Computed values

Ba3IrC3N3 in P6_3/m by DD-r2SCANH -> computed largest spacing between adjacent energy levels near the Fermi level 1.509 eV, computed energy of the lowest unoccupied state relative to the highest occupied state 1.509 eV
Sn4Ge4AsO15 in Imm2 by DFT (r2SCAN) -> computed energy of the lowest unoccupied state relative to the highest occupied state 0.048 eV
Hf2S3 in C2/m, (010) surface, 5.3 Å film by hybrid DFT (HSE06) -> density of states within about 0.2 eV of the Fermi energy 0.212 states/eV per atom
Co4Cu, (110) film, about 12 Å thick ({210} on the underlying cubic axes) by DFT (LDA) -> density of states within about 0.2 eV of the Fermi energy 1.069 states/eV per atom, spin polarization around the Fermi energy -68.02 %, largest local spin magnetic moment μ_spin 1.854 μ_B
(010)-oriented In3P2As surface in Cc, film thickness 12.6 Å by hybrid DFT (HSE06) -> electron affinity (EA) 3.87 eV
L12 Pd3Sn in Pm-3m, Ga substituting for Sn, 1 in 8 by r2SCAN+rVV10 -> computed energy of the lowest unoccupied state relative to the highest occupied state 0.000 eV
PtSSe, two-dimensional crystal by DFT (r2SCAN) (remark: doubtful) -> electron affinity (EA) 4.35 eV
(100)-oriented HfWS4 surface in P2_1, film thickness 11.3 Å by HSEsol -> E_vac − E_VBM 5.17 eV
(100)-oriented YZnNiGe2 surface in I-4m2, film thickness 4.0 Å by DFT (r2SCAN) (remark: doubtful) -> electron work function 4.07 eV
Sr6S5Se in C2/m by PET-OMat-S (machine-learned potential) -> G_Hill 31.10 GPa, Young's modulus E in the Hill approximation 75.78 GPa, Poisson's ratio (Voigt–Reuss–Hill average) 0.218, v_L (polycrystal) 4.814 km/s, transverse sound velocity v_t of the polycrystalline aggregate 2.890 km/s, Debye characteristic temperature from elastic data 311.9 K
EuCrO3, (001)-cut slab, thickness ≈ 8 Å, S substituted for the outermost O by DFT (r2SCAN) -> electron work function 6.15 eV
SnPb2P2Se6 in P3 by DFT (PBEsol) (remark: doubtful: the gap is so narrow that the bands may be inverted) -> directional harmonic mean hole mass ⟨1/m_h*⟩⁻¹ 0.239 mₑ
In2Al2AsSb3 in P1, (010) surface, 4.4 Å film by DFT (PBEsol) -> electron affinity (EA) 3.73 eV
LaTiNO2 in P1 by hybrid DFT (HSE06) -> computed largest spacing between adjacent energy levels near the Fermi level 2.521 eV, computed energy of the lowest unoccupied state relative to the highest occupied state 2.521 eV
HfTe3 in P2_1/m, Bi_Hf, on 1 of 8 sublattice sites by r2SCAN+rVV10 -> density of states within about 0.4 eV of the Fermi energy 0.322 states/eV per atom
Ca4Cu2S3O3 in C2 by MACE-MPA-0 (machine-learned potential) -> volume per atom 17.2 Å^3/atom